Computed values

* orthorhombic Cs2SiP2 (Ibam): AFQMC on cohesion (with the RPA's size correction) auxiliary-field QMC cohesive energy E_coh 3.27 eV atom⁻¹, fraction of the cohesive energy due to electron correlation 48 %
* orthorhombic Cu3AlO6 (copper aluminum oxide) (Pmma): r²SCAN+U formation enthalpy -1.20 eV atom⁻¹
* triclinic sodium tetratungstate (P-1): G0W0 with spin-orbit coupling calculated bandgap 4.47 eV
* orthorhombic Pd2S3 (palladium sulfide) (Pmmn): rev-vdW-DF2 formation enthalpy -0.28 eV atom⁻¹
* monoclinic ZrMo2O7 (zirconium molybdenum oxide) (P21/c): r²SCAN+rVV10 formation enthalpy -2.60 eV atom⁻¹
* trigonal BiRu2O6 (bismuth ruthenium oxide) (P-31m): r2SCAN net magnetization 0.00 μB/atom
* Ca2Ge2O6(O2) (R3): r2SCAN (remark: the magnetic order is undecided) net magnetization 0.08 μB/atom
* monoclinic VP2O6 (C2/c): r²SCAN+U shear modulus 41 GPa, modulus of elasticity in tension 102 GPa
* orthorhombic Hf7Si (hafnium silicide) (Pnma): r2SCAN formation enthalpy -0.15 eV atom⁻¹
* trigonal chromium selenide bromide (P-3m1): r²SCAN+rVV10 volume 23.0 A^3/atom
* (101) orthorhombic Be4BP surface (Pnma): r2SCAN surface energy γ 1.22 J m-2
* orthorhombic CuSi3 (copper silicide) (Imma): r2SCAN calculated density 3.43 g/cc, energy above the lowest-energy combination of other phases 75 meV atom⁻¹, E_coh per atom 4.43 eV atom⁻¹, N(EF) 0.15 per eV per atom
* (11-20) rhombohedral Mn6TeO12 surface (R-3): r2SCAN surface energy γ 0.70 J m-2
* orthorhombic ZnMnO2 (zinc manganese oxide) (Pna21): r²SCAN+U calculated density 5.03 g/cc, energy above the lowest-energy combination of other phases 9 meV atom⁻¹
* LiMnN (Pmn21): LDA calculated bandgap 0.00 eV
* RbTiTe2 (R-3m): r2SCAN (remark: the magnetic order is undecided) largest local moment 0.99 μ_B, μ_0M_s 0.09 T, absolute spin polarisation at the Fermi level 100 %
* monoclinic Au2SbSe3 (C2/c): r²SCAN+rVV10 volume 26.7 A^3/atom
* orthorhombic Ti2GeO5 (Pca21): r²SCAN+U volume 11.8 A^3/atom
* monoclinic BaGe2VO6 (C2/c): r²SCAN+U net magnetization 0.00 μB/atom
* trigonal CaMo3P (calcium molybdenum phosphide) (P-3m1): r2SCAN net magnetization 0.00 μB/atom
* monoclinic NiMo2O7 (nickel molybdenum oxide) (P21/c): r²SCAN+U+rVV10 largest local moment 1.67 μ_B, μ_0M_s 0.00 T, E(lowest non-FM order) − E(FM) -8 meV per magnetic atom
* trigonal Ta-Fe-Rh compound TaFe2Rh (P3m1): r2SCAN formation enthalpy -0.15 eV atom⁻¹
* cubic Ba2TaMoO6 (barium tantalum molybdenum oxide) (Fm-3m): r2SCAN μ_0M_s 0.00 T
* trigonal MgOs2O6 (magnesium osmium oxide) (P321), element: Os: PBEsol+U+V (U and V by linear response) largest atomic magnetic moment from PBEsol+U+V 1.18 μ_B